Task: estimate the r2SCAN+D3(BJ)-ATM result for a Va_Zn⁰ center (next to 1 Pt and 2 Zn) in Y-Pt-Zn compound Y₂PtZn₃ (Pmm2) (24-atom cell, from the pure elements).
Answer: defect formation energy 1.65 eV

Q: What does BLYP give for the titanium silver carbide Ti₁₅AgC₁₆ (Im3̄m)?
A: The density of states within about 0.4 eV of the Fermi level is 0.208 states/eV per atom.

Q: What does AM05 give for the (110) face of Nb-W-Mo compound Nb₂W₂Mo (Fmm2) (9.1 Å film) (remark: doubtful: it includes the strain energy of another functional's geometry)?
A: The surface energy is 3.39 J/m².

Q: What does PET-MAD-S 1.6 (machine-learned potential) give for the yttrium iridium phosphide YIr₂P₂ (P4/nmm) (remark: without LO-TO splitting)?
A: The top optical phonon is 399 cm⁻¹.

Q: What does mBEEF give for a Va_N⁰ center in MgScNO (P4/mmm) (32-atom cell)?
A: The calculated widest gap near the Fermi level is 0.878 eV and the calculated gap between filled and empty levels is 0.000 eV.

Task: estimate the HSE06+D3(BJ) result for Ga substituting for Al (site 2 of 3) in InAl3Te4 (P63mc) (1 in 18).
Answer: calculated widest gap near the Fermi level 1.133 eV and calculated gap between filled and empty levels 1.133 eV

Q: What does r²SCAN give for the Co-Ag-Cu compound CoAgCu₆ (P4/mmm)?
A: The lattice constant a is 3.671 Å and the lattice constant c is 7.263 Å.

Task: estimate the r²SCAN result for TaW7 (P-4m2).
Answer: volume 16.4 Å³ per atom